When Hf at the Mo/TaN coincidence phase boundary, (110) plane of Mo against the Ta-terminated (0001) plane of WC-type TaN (1 solute per 1.05 nm², 15:14 surface unit cell match, twist angle 0.4°, TaN strain 1.4% and -0.7%) is calculated with r2SCAN (remark: not checked against measurements; an idealized interface, with no sites tried inside the TaN; the host has moments that may be an artifact), the free-surface segregation energy of a substitutional solute in molybdenum, segregated to the Mo fracture surface (negative if bound) is -0.71 eV.
We ran r2SCAN on Ga segregant at the coincidence interface between Mo(110) and β-Si₃N₄(0001) (1 solute per 1.05 nm², 15:2 surface unit cell match, twist angle 19.5°, Si₃N₄ strain 3.6% and 1.5%) (remark: not checked against measurements; an idealized interface, with no sites tried inside the Si3N4; the fracture surfaces are metastable; may not be fully relaxed) and found that its free-surface segregation energy of a substitutional solute in molybdenum, segregated to the Mo fracture surface (negative if bound) is -1.36 eV.
When solute Ca at a Σ = 3 (110) twist boundary in BCC Mo (one segregated atom for every 0.84 nm² of boundary) is calculated with r2SCAN (remark: not checked against measurements), the FS segregation energy with the solute in its most stable site on either fracture surface, substitutional site in bulk Mo as zero (negative = bound) is -3.91 eV.
We ran r2SCAN on Bi at the Mo(110)/α-Al₂O₃(0001) coincidence interface with Al-terminated α-Al₂O₃ (1 solute per 0.77 nm², 11:4 surface unit cell match, twist angle 7.1°, Al₂O₃ strain 2.4% and -3.9%) (remark: not checked against measurements; an idealized interface, with no sites tried inside the Al2O3; the cell's two interfaces act on each other across the thin layer) and found that its free-surface segregation energy of a substitutional solute in molybdenum, segregated to the Mo fracture surface (negative if bound) is -5.20 eV.
We ran r2SCAN on Y at the Mo(110)/TiN(001) coincidence interface (1 solute per 0.84 nm², 12:10 surface unit cell match, twist angle 26.2°, TiN strain -1.9% and -4.1%) (remark: not checked against measurements; an idealized interface, with no sites tried inside the TiN; the fracture surfaces are metastable) and found that its free-surface segregation energy of a substitutional solute in molybdenum, segregated to the Mo fracture surface (negative if bound) is -3.38 eV.